crystal  space group  case  functional  remark  result
amorphous ternary oxide containing indium and gallium in a mole ratio of 1 to 1  -  In atom (bonded to 6 O; 3.22 Å from the defect) at an O vacancy holding two H (charge +2; as one H on metal and a hydroxyl; the missing O was bonded to 1 In and 2 Ga; nearest metals Ga at 1.6 Å, In at 2.1 Å, Ga at 2.7 Å, Ga at 3.0 Å and In at 3.2 Å)  HSE06 on r2SCAN geometries  such values missed their lab check, which had only other elements; a learned potential made the glass  C_Q(¹¹⁵In) 184 MHz
near-interface O vacancy with N incorporated in an amorphous Al2O3/bixbyite In2O3(001) stack  -  0.1 Å from interface 1 on the amorphous Al2O3 side  HSE06  one site in one model; a nearby site is lower; a lower state of another sort isn't counted; a lower structure may be missing; not checked against measurements  nitrogen binding energy referenced to the isolated atom in the n-type limit (Fermi energy at the CBM of bixbyite In2O3, positive if favorable) 4.31 eV
gaseous Al(vinyl)  -  name: vinylaluminium  PBE0-D3(BJ)//ωB97X-D3(BJ)  not checked against measurements; more diffuse functions might bind the anion more; the ion is at best metastable  adiabatic electron affinity Eea 0.28 eV; anion VDE 0.31 eV
4H-SiC  #186  C-site vacancy complexed with Al on the Si site, 4H polytype, charge 0, spin 1/2, on the hexagonal site of C and the quasi-cubic site of Si, about Cs symmetry, nucleus: Si with 3 C at 1.87 to 1.90 Å, 3.22 Å from the atom with the most spin, mean of 2 alike  r2SCAN on HSE06 geometries  the isotropic part lacks core polarization  isotropic hyperfine interaction with the ²⁹Si nucleus -81.8 MHz; axial component b of the ²⁹Si hyperfine tensor (A∥ = a + 2b) -10.7 MHz
Cd-doped rocksalt ZnO with 8.33% of the cation sites substituted  -  unstressed, disorder represented by a single Zn44Cd4O48 quasirandom cell  r2SCAN+rVV10  -  Q_Bader(Zn), mean 1.33 e; Q_Bader(Cd), mean 1.27 e; Q_Bader(O), mean -1.33 e
low-density a-InGaZnO4 model with ρ = 5.24 g·cm⁻³  -  In atom (neighbours O at 2.02, 2.04, 2.12 and 2.13 Å; nearest metal Ga at 3.17 Å; 2.48 Å from the defect) at an O vacancy (charge +2; the missing O was bonded to 1 In, 2 Ga and 1 Zn; nearest metals Ga at 1.9 Å, Ga at 2.0 Å, Zn at 2.1 Å, In at 2.5 Å and Zn at 3.7 Å)  r2SCAN  such values missed their lab check, which had only other elements; a learned potential made the glass; includes a lasting rearrangement of the glass  C_Q(¹¹⁵In) -323 MHz; quadrupole asymmetry parameter η 0.27
defective anatase TiO2 (16 f.u. cell, 4 Ti → Ta, 1 Ti vacancy)  -  most favorable arrangement found, C2 symmetry, no external stress  PBEsol  not checked against measurements  min. optical phonon freq. at Γ (47 atoms/cell, no NAC) 27 cm^-1; highest optical phonon frequency at q = 0 (47-atom cell, no non-analytical correction) 1003 cm^-1
gas-phase dissociative ionization e⁻ + AlMe2(NiPr2) → AlMe2 + NiPr2⁺ (rearranged) + 2 e⁻  -  -  ωB97M-V//ωB97X-D3(BJ)  not checked against measurements  thermochemical threshold at 0 K 9.17 eV